First-principles data

Q: What does vdW-DF give for Tl4C2Te5Se [C2, #5]?
A: The electron effective mass is 0.69 m_0.

Task: estimate the r²SCAN result for ZnAg2SiSe2Te2 [C2, #5].
Answer: electron effective mass 0.11 m_0

Q: What does HSE06 give for Sn2Al2BaO8 [P-3, #147]?
A: The electron effective mass is 0.46 m_0.

Task: estimate the r2SCAN+D3(BJ) result for SiI3At [Pmn2_1, #31] (at 2 GPa).
Answer: electron effective mass 0.64 m_0

Q: What does PBEsol give for GaCdZnLiSe4 [I-4, #82]?
A: The electron effective mass is 0.14 m_0.

Q: What does PBEsol give for Ba2LaTaO6 [R-3] (remark: doubtful)?
A: The electron effective mass is 0.84 m_0.

Q: What does rVV10 give for C2H6Br5SeTa [Cmc2_1, #36] (-0.8% biaxial strain in the (100) plane) (remark: doubtful)?
A: The electron effective mass is 3.77 m_0.

Task: estimate the HSE06+D3 result for CS14 [R-3m, #166] (at 1.5 GPa) (remark: doubtful).
Answer: electron effective mass 1.51 m_0

Task: estimate the mBJ result for H6InGaN2F6 [Cm, #8] (+1% biaxial strain in the (001) plane).
Answer: electron effective mass 0.70 m_0

Task: estimate the BLYP+D3 result for 3R-InAgO2 (+1.2% shear strain between [11-20] and [0001]).
Answer: electron effective mass 0.28 m_0

Q: What does r²SCAN give for NbBiO4 [I4_1/a, #88] (on the lattice of BiVO4)?
A: The electron effective mass is 1.01 m_0.

Q: What does HSE06 give for C4H7BrINS2 [Cc, #9]?
A: The electron effective mass is 3.51 m_0.

Task: estimate the OFR2 result for Al3In2As3P2 [Imm2, #44].
Answer: electron effective mass 0.13 m_0

Task: estimate the r²SCAN result for BScN2 [P-3m1].
Answer: electron effective mass 0.86 m_0

Task: estimate the mBJ result for HAlSeO5 [C2/c, #15].
Answer: electron effective mass 0.66 m_0

Task: estimate the r²SCAN result for Ge8Cd2SeS5Te4 [Cm, #8] (remark: doubtful).
Answer: electron effective mass 0.28 m_0

Q: What does PBEsol give for cubic perovskite HfPbO3?
A: The electron effective mass is 0.26 m_0.

Q: What does mTASK give for PtN2 [Pa-3] (+1.5% uniaxial strain along [001], other dimensions held)?
A: The electron effective mass is 0.46 m_0.

Q: What does optB88-vdW give for GaTlF6 [R-3, #148] (+3% biaxial strain in the (0001) plane)?
A: The electron effective mass is 0.61 m_0.

Task: estimate the PBEsol result for Y3ScBi4O12 [Pm].
Answer: electron effective mass 0.90 m_0

Q: What does r²SCAN give for Te2SeSO8 [Cm, #8] (+1% uniaxial strain along [010], other dimensions held)?
A: The electron effective mass is 0.54 m_0.

Task: estimate the r²SCAN result for SnBe2GePAs3 [P1, #1] (at 0.5 GPa).
Answer: electron effective mass 0.32 m_0

Task: estimate the r2SCAN+D3(BJ) result for Hf5SSe9 [P3m1, #156].
Answer: electron effective mass 0.50 m_0

Task: estimate the PBEsol result for Cd3MnMg4S4Te4 [Cm, #8] (+3% uniaxial strain along [010]).
Answer: electron effective mass 0.18 m_0

Q: What does r²SCAN give for TiHfO4 [P4/nmm, #129] (on the lattice of HfZrO4)?
A: The electron effective mass is 1.62 m_0.

Task: estimate the rVV10 result for C6H8B2Te4 [P-1, #2] (at 0.5 GPa).
Answer: electron effective mass 1.01 m_0

Task: estimate the revTPSS result for Al2LuYO6 [P-3m1, #164] (+2% uniaxial strain along [1-100]).
Answer: electron effective mass 0.36 m_0

Task: estimate the LDA result for Cs5AuO2Te [P4/mmm].
Answer: electron effective mass 0.53 m_0

Task: estimate the r²SCAN result for Zn5S3Se2 [R3m, #160] (-2.25% uniaxial strain along [0001], other dimensions held).
Answer: electron effective mass 0.17 m_0

Q: What does rVV10 give for C14H4Br6N4 [P-1, #2] (remark: doubtful)?
A: The electron effective mass is 4.13 m_0.

Q: What does HSE06+D3(BJ) give for C4H10N2O4 [Pccn, #56] (+2% biaxial strain in the (010) plane)?
A: The electron effective mass is 2.74 m_0.

Task: estimate the r²SCAN result for HfZrMo4O16 [C2] (at 5 GPa) (remark: doubtful).
Answer: electron effective mass 1.99 m_0